formula; space group; system; functional; result
Ti4NbN4; I4/m; -; r2SCAN meta-GGA; "calculated density 5.89 g/cm3; decomposition energy (negative if stable) 31 meV/atom; E_coh 6.63 eV per atom; total DOS at the Fermi energy 0.43 per eV per atom"
BaAs2O6; C2/c; -; r2SCAN meta-GGA; "hole polaron level above the VBM 2.42 eV; EST (hole) 0.879 eV"
Li3MnNb4O12; P1; -; r2SCAN meta-GGA; formation energy from the elements -2.7 eV per atom
Al4C2SeS; I-4; Mg_Al center; r2SCAN, against HSE06's band edges; "acceptor ionisation energy (EA − EV) 1.04 eV; distance of the deepest charge transition level from the closer band edge 1.04 eV"
Sr20Ta8O39; P1; -; r2SCAN meta-GGA; "calculated density 6.32 g/cm3; decomposition energy (negative if stable) 27 meV/atom; E_coh 6.33 eV per atom; total DOS at the Fermi energy 0.07 per eV per atom"
NiAs-type CuSn; P63/mmc; (10-10) surface; RPBE; "RPBE adsorption energy of H 0.24 eV; DFT-RPBE OH adsorption energy 0.07 eV; RPBE ΔΔE_ads (H − OH) 0.18 eV"
Mg2Ni6B; Fm-3m; -; r2SCAN+rVV10; compression modulus 171 GPa
Rb2Pd3PtO6; R-3m; -; HSE06 hybrid DFT; theoretical electronic band gap 2.7 eV
Ta2Be; I4/mcm; -; r2SCAN+rVV10; formation energy from the elements -0.2 eV per atom
Mg2AlSbN4; Pmn21; -; r2SCAN meta-GGA; electron effective mass m* 0.26 m_0
InHf4S8; R-3m; -; r2SCAN+rVV10; magnetic moment 0.0 Bohr magnetons per atom
Ca6Ag2Al; Immm; (100) surface; r2SCAN meta-GGA; specific surface energy 0.6 J/m2